crystal & symmetry & functional & result \\
\hline
Ag4GaY5 & P4/mmm & DFT-r2SCAN & unscreened plasma frequency 3.79 eV; root-mean-square Fermi velocity 4.69 ×10⁵ m/s; ρ·λ 17.1 ×10⁻¹⁶ Ω m²; ħω_p,min 2.93 eV; maximum plasma frequency 4.15 eV; product of bulk resistivity and mean free path (ρ0λ) along the optimal axis 14.6 ×10⁻¹⁶ Ω m² \\
PtTc3 & P63/mmc & DFT-r2SCAN & unscreened Drude plasma frequency ħω_p 5.45 eV; smallest principal Drude plasma energy ħω_p 5.00 eV; lowest plasmon frequency 19.23 eV; solar energy absorption of an opaque layer 35 %; visible light transmittance of a 10 nm film 7 %; energy width ΔE of the hyperbolic window 0.00 eV \\
C10H12AgN3O6 & P-1 & r2SCAN with spin–orbit coupling & valence-band spin splitting 0.00 meV; linear spin-splitting coefficient for holes 0.00 eV Å; spin splitting ΔCB 0.00 meV; linear spin-splitting coefficient of the conduction band 0.00 eV Å \\
LaY4Bi5 & Immm & r2SCAN+rVV10 & ⟨q_Bader⟩(La) 1.53 e; ⟨q_Bader⟩(Y) 1.71 e; ⟨q_Bader⟩(Bi) -1.67 e \\
Sr2PbO4-type GeMn2O4 & - & DFT-HSE06 & calculated band-gap energy 2.43 eV \\
BaAu2Sn2 & I4/mmm & DFT-r2SCAN & n(Ba 5p) per atom summed over filled states 6.0; centroid of the occupied Ba 5p PDOS (EF = 0) -13.69 eV; n(Au 5d) per atom summed over filled states 9.7; centroid of the occupied Au 5d PDOS (EF = 0) -4.73 eV; n(Sn 5s) per atom summed over filled states 1.7; centroid of the occupied Sn 5s PDOS (EF = 0) -7.10 eV \\
Mg30NiO32Sr & P4/mmm & r2SCAN+U & magnetization M 0.03 μB/atom \\
C3Hf2S3Sc4 & C2/c & DFT-r2SCAN & electric field gradient (EFG) Vzz at hafnium nuclei 5.00 ×10²¹ V/m²; EFG asymmetry parameter η at the Hf site 0.08; modulus of the hafnium nuclear quadrupole coupling e²Qq/h 408 MHz; highest zero-field quadrupole resonance frequency of the Hf nuclei 87.3 MHz \\
AlCu2MgSe4 & I-42m & DFT-HSE06 & largest absolute integrated magnetization in any Cu atomic sphere 0.20 μB \\
Au2Bi2Sb & R-3m & r2SCAN+rVV10 & real part of the dielectric function at 633 nm -35; ε″(633 nm) 19 \\
CoF5K2 & Pmmm & r2SCAN+U & calculated band-gap energy 2.40 eV \\
IrRhSi2Y & I-4m2 & DFT-r2SCAN & mean atomic volume 16.3 Å3/atom \\